Within r²SCAN + T-matrix and Boltzmann transport, Ru on In's site in zinc-blende InP (F-43m) (charge +1, no free-carrier scattering, 1e20 defects/cm³) (remark: this method missed its lab check on dopants that give free carriers; the defect's scattering is probably a little low) is found to have a lattice thermal conductivity at 200 K of 49.3 W/(m K), a lattice thermal conductivity at 400 K of 26.2 W/(m K) and a lattice thermal conductivity at 600 K of 17.2 W/(m K).